First-principles data

r2SCAN meta-GGA gives a neutral As vacancy in B2AsP (space group P-4m2) (32-atom cell) a mean outward shift of the defect site's first shell of neighbours of 0.077 Å and a largest shift of a host atom of 0.100 Å. DFT (PBEsol) predicts that Sn at the Ga position (site 1 of 3) in InGa<sub>5</sub>P<sub>4</sub>As<sub>2</sub> (space group C222, #21) (on 1 of 10 sublattice sites) (remark: doubtful) has a substitution energy of 1.38 eV. DFT-LDA gives scandium(III) telluride (space group Fddd, #70) (remark: doubtful: it includes the strain energy of another functional's geometry) a formation energy of -1.29 eV/atom. DFT (PBEsol) predicts that SbAuF6 (space group P-1) has a lattice constant a of 5.353 Å, a lattice constant b of 5.818 Å and a lattice constant c of 5.909 Å. HSE06 hybrid DFT gives the (100) Ba<sub>2</sub>Cu<sub>4</sub>Zn<sub>5</sub> surface (space group C2/m, #12) (film thickness 10.2 Å) (remark: doubtful: it includes the strain energy of another functional's geometry) a surface energy of 0.89 J/m2. vdW-DF-cx gives a (001) film of PtCu2 (about 11 Å thick, with Ag for the outermost Cu) (remark: doubtful) a density of states within about 0.2 eV of the Fermi level of 0.461 states/eV per atom. DFT (PBEsol) predicts that the (111) Co<sub>6</sub>BSn<sub>2</sub> surface (space group Fm-3m, #225) (film thickness 17.2 Å) has a surface energy of 1.98 J/m2. r2SCAN meta-GGA gives a neutral vacant Ti site in Ti<sub>2</sub>Si<sub>3</sub> (space group P6<sub>3</sub>/mmc, #194) (40-atom supercell, Si-rich conditions) a formation energy of 2.25 eV. mBEEF gives Na<sub>4</sub>H<sub>8</sub>InBO<sub>8</sub>Cl<sub>2</sub> (space group P-4m2, #115) a formation energy of -1.61 eV/atom. r2SCAN meta-GGA predicts that the (001) Hf<sub>3</sub>TiIn surface (space group Cmcm, #63) (film thickness 6.5 Å) has a density of states within about 0.2 eV of the Fermi level of 1.079 states/eV per atom. r²SCAN+D3(BJ) predicts that Si at the Ge position (site 2 of 2) in HfGe<sub>3</sub>O<sub>8</sub> (space group P2/m, #10) (on 1 of 12 sublattice sites) has a substitution energy of -2.72 eV. DFT (PBEsol) gives a slab cut parallel to the (110) plane of Ti<sub>2</sub>VSn (approximately 12 Å thick, indexed in the ordered unit cell, with Ge on the outermost Sn sites) a density of states within about 0.2 eV of the Fermi level of 1.031 states/eV per atom, a spin polarisation near the Fermi level of -20.86 % and a largest spin moment on one atom of 1.225 μB. LDA+SOC predicts that Co<sub>2</sub>PtNi (space group I4/mmm, #139) has a magnetic moment of 1.08 μB/atom. DFT (PBEsol) gives LaPd (space group P21/m) a density of states within about 0.4 eV of the Fermi level of 0.767 states/eV per atom, a shear modulus (Hill average) of 20.58 GPa, a Young's modulus (Hill average) of 56.57 GPa, a Poisson's ratio (Hill average) of 0.374, a longitudinal speed of sound in a polycrystal of 3.513 km/s and a transverse speed of sound in a polycrystal of 1.575 km/s. DFT (PBEsol) predicts that As at the Te position (site 1 of 4) in a sheet of SnGeSb<sub>4</sub>Te<sub>8</sub> (on 1 of 16 sublattice sites) (remark: doubtful) has a substitution energy of 0.88 eV. r2SCAN meta-GGA gives the (101) Hf<sub>4</sub>AlP surface (space group P4/mcc, #124) (film thickness 6.1 Å) a work function of 3.58 eV.